First-principles data

Crystal	Case	Method	Remark	Result
the reaction TiCpCl* → Ti(Cp)* + Cl* on Si-terminated C49-TiSi2(021) (axes a < c < b)	-	optB88-vdW//rev-vdW-DF2	this method puts whole depositions too far uphill; the surface itself rearranges	reaction energy (each species adsorbed separately) -0.16 eV
OH-terminated amorphous SiO₂ (4.1 OH nm⁻²)	reaction [C5H9O2]* + Mo(CO)6 → [C5H9O2]Mo(CO)5* + CO at a full inhibitor layer of pivalic acid (bound by tBuCOOH + OH* → C5H9O2* + H2O; 2.8 per nm²), less one molecule per cell,, lateral cell area: 1.45 nm²	ωB97M-V//r2SCAN+rVV10	not checked against measurements; one patch of a glass that a learned potential made; the slab has a lower form	reaction energy (from the separated reactants to the adsorbed products) 0.14 eV
decomposition of surface-bound WOI₂ to surface-bound WI₂ and oxygen adatom on W(110)	-	RPBE//rev-vdW-DF2	this method puts whole depositions too far uphill; a bond is so stretched that an adsorbate may be little more than its pieces	reaction energy (each species adsorbed separately) -0.49 eV
otherwise H-covered 4H-SiC(000-1)	reaction SiHCl(g) → SiHCl* (addition to dangling bonds; one Si atom bonds to the bare site) at a bare C atom, a neighbouring C bears H, 0.98 nm² cell	ωB97M-V//r2SCAN+rVV10 with a CCSD(T) cluster correction	not checked against measurements	reaction energy (from the separated reactants to the product) -3.09 eV
OH-terminated amorphous Al₂O₃ (7.2 OH nm⁻²)	reaction O-H* + Mo(MeCp)(CO)2(NO) → O-Mo(CO)2(NO)* + MeCpH (Mo(MeCp)(CO)2(NO) = dicarbonyl(methylcyclopentadienyl)(nitrosyl)molybdenum) at a full inhibitor layer of bis(dimethylamino)dimethylsilane (bound by SiMe2(NMe2)2 + H* → SiC4H12N* + C2H7N; 1.8 per nm²), lateral cell area: 1.11 nm²	rev-vdW-DF2//r2SCAN+rVV10	not checked against measurements; one patch of a glass that a learned potential made; the slab has a lower form	reaction energy (from the separated reactants to the adsorbed products) 1.69 eV; reaction energy (from the separated reactants to the separated products) 1.07 eV
elementary step CHCC* → CH* + C2* on NiAl(110) with mixed Al/Ni termination	-	r2SCAN+rVV10//rev-vdW-DF2	not checked against measurements	reaction energy (each species adsorbed separately) 0.04 eV
clean (0001) surface of ruthenium	reaction [C2H5O]* + MoCl5 → Cl* + [C2H5O]MoCl4 at a full inhibitor layer of ethanol (bound by EtOH → C2H5O* + ½ H2; 5.7 per nm²), lateral cell area: 1.57 nm²	optB88-vdW//r2SCAN+rVV10	not checked against measurements; the separated products may be too high	reaction energy (from the separated reactants to the separated products) -0.51 eV
*AlHI → *AlI + *H on the Al/Rh-terminated RhAl(110) facet	-	RPBE//rev-vdW-DF2	this method puts whole depositions too far uphill; a bond is so stretched that an adsorbate may be little more than its pieces	reaction energy (each species adsorbed separately) -0.12 eV
reaction between surface-bound NH₃ and one bromine adatom to give NH₂ and HBr, both adsorbed, on the N-terminated (101̄1) face of epsilon-phase TaN	-	r2SCAN+rVV10//rev-vdW-DF2	not checked against measurements	reaction energy (each species adsorbed separately) 1.63 eV
reaction of adsorbed MoCl₄ with adsorbed H to form adsorbed MoCl₃ and adsorbed HCl on the Si-terminated (110) facet of Mo₃Si	-	rev-vdW-DF2	this method puts whole depositions too far uphill	reaction energy (each species adsorbed separately) 0.41 eV
dissociation of MoO₂I* into MoOI* and O* on Si-terminated hexagonal MoSi₂(101̄1)	-	optB88-vdW//rev-vdW-DF2	this method puts whole depositions too far uphill	reaction energy (each species adsorbed separately) -0.11 eV
surface reaction MoF₅* + H* ⟶ MoF₄* + HF* on the Mo(110) slab	-	r2SCAN+rVV10//rev-vdW-DF2	this method puts whole depositions too far uphill	reaction energy (each species adsorbed separately) 1.27 eV
borophosphosilicate glass with three B and two P to 14 Si (modelled as Si28B6P4O75)	reaction P=O + H2O → P(OH)-OH of one molecule with one P=O bond, at one 1.45 Å bond picked as typical, with the attacked P bonded to O at 1.45, O at 1.57, O at 1.57 and O at 1.58 Å, and the double bond's O to P at 1.45 Å, the 2nd of 2 such	rev-vdW-DF2 on r2SCAN+rVV10 geometries	the same calculation in r2SCAN+rVV10 missed its lab check on reaction energies; the glass is a bond-switching model	reaction energy (from the free gas and the empty glass, negative if favourable) 0.03 eV
clean (100) surface of TiN	reaction Mo(C6H6)2 → C12H11Mo* + H* (by C-H scission, on the surface's metal atoms) at a full inhibitor layer of butanethiol (bound by BuSH → C4H9S* + ½ H2; 5.6 per nm²), less one molecule per cell,, lateral cell area: 1.78 nm²	optB88-vdW//r2SCAN+rVV10	not checked against measurements; a spectator ligand has slipped on or left its metal; a structure isn't fully relaxed; other bonds change too; the inhibitors move aside, over an unknown barrier; the reference layer relaxed to a lower form	reaction energy (from the separated reactants to the adsorbed products) 2.84 eV
the reaction Mo(CO)* → Mo* + CO* on Si-terminated Mo5Si3(110)	-	r2SCAN+rVV10//rev-vdW-DF2	this method puts whole depositions too far uphill	reaction energy (each species adsorbed separately) 0.87 eV
SiH₂SiH₂ fragmentation from the adsorbed state to give 2 SiH₂* on Si-terminated, (210)-oriented TiSi (cell edges b < c < a)	-	r2SCAN+rVV10//rev-vdW-DF2	not checked against measurements	reaction energy (each species adsorbed separately) 0.46 eV